CoAlAm3S7 (space group P6_3, #173) | r2SCAN | formation energy -1.59 eV/atom
Sc3Pd2CuAl3 (space group P-62m) | r2SCAN | formation energy -0.76 eV/atom